V4O5F7 (P1) / r²SCAN+U / bulk modulus 33 GPa
V3Si2 (P4/mbm) / r2SCAN / bulk modulus 182 GPa
CuAlTeS (Cc) / r2SCAN / bulk modulus 69 GPa
Ba5Pt2In (I4/mcm) / r2SCAN / bulk modulus 27 GPa
scheelite-type HfSiO4 / r2SCAN / bulk modulus 257 GPa
YbPdAl2 (Cmcm) / r2SCAN / bulk modulus 77 GPa
La9YMg2 (P4/mmm) / r2SCAN / bulk modulus 27 GPa
Rh2ZnIn (P4/mmm) / r2SCAN / bulk modulus 184 GPa